Calculated properties

Calculations on lithium metatitanate (space group No. 151) with the Bethe-Salpeter equation (on r2SCAN's bands) yield a BSE binding energy of the lowest singlet exciton of 0.815 eV, a splitting between the lowest singlet and the lowest bright exciton of 248 meV, an energy of the first non-dark singlet exciton relative to the lowest singlet of 0.000 meV, a total oscillator strength of the lowest bright exciton of 1.27 per nm³, a polarization-maximized oscillator strength of the lowest bright excitonic transition of 1.9 per nm³ and an exciton singlet–triplet splitting of 35.6 meV.
With DFT (r2SCAN), we obtain for Co2 Ga2 S5 (space group No. 5) a maximal altermagnetic spin-splitting energy of 0.39 eV, a mean altermagnetic band splitting of 0.049 eV and an energy of the lowest non-altermagnetic order relative to the lowest altermagnetic order of 7.3 meV per magnetic atom.
With r2SCAN+U+rVV10, we obtain for Bi1 F8 Mn1 (space group No. 5) a formation enthalpy of -2.23 eV/atom.
With r2SCANh, we obtain for Br3 K3 Mg4 Se4 (space group No. 36) a volume per atom of 30.8 A^3/atom.
Calculations on Mg1 O4 Si1 V1 (space group No. 74) with DFT (r2SCAN) yield a maximum on-site magnetic moment of 2.07 μ_B, a J_s of 0.00 T and an energy of the lowest non-ferromagnetic order relative to the ferromagnetic state of -306 meV per magnetic atom.
With DFT (r2SCAN), we obtain for Co1 Na2 O2 Rb1 (space group No. 139) a calculated minimum direct band gap of 1.76 eV.
With DFT (r2SCAN), we obtain for FeRhO3 (space group R3c) a μ_0M (r2SCAN) of 0.00 T.
With DFT (PBE), we obtain for Cr5Si3B (space group P63/mcm) (no spin) a calculated density of 5.93 g/cm3, a cohesive energy (E_coh) of 4.83 eV/atom and a density of states at the Fermi level of 1.22 per eV per atom.
Calculations on Bi1 Cu1 I4 (space group No. 74) with HSE06+D3 yield a total magnetic moment per atom of 0.00 μB/atom.
Calculations on Cl3 Cu3 Hg2 S2 (space group No. 44) with r2SCAN+rVV10 yield a formation enthalpy of -0.45 eV/atom.
Calculations on As3 K5 Pb3 (space group No. 62) with r2SCAN+rVV10 yield an energy released on O2 uptake of 6.56 eV per molecule and a first-step O2 uptake by mass of 3.1 %.
Calculations on ordered In0.2Al0.8As (space group No. 82) with r2SCAN+rVV10 yield a volume per atom of 23.6 A^3/atom.
Calculations on LiLa (space group Pm-3m) with DFT (r2SCAN) yield a formation enthalpy of 0.13 eV/atom.
Calculations on Cd1 La2 Ru2 (space group No. 127) with DFT (r2SCAN) yield a calculated density of 8.39 g/cm3, a cohesive energy (E_coh) of 4.46 eV/atom and a density of states at the Fermi level of 0.85 per eV per atom.
Calculations on B2 Nb3 (space group No. 127) with DFT (r2SCAN) yield a volume per atom of 12.7 A^3/atom.
Calculations on Ag1 K2 O8 Se2 (space group No. 12) with DFT (r2SCAN) yield a formation enthalpy of -1.08 eV/atom.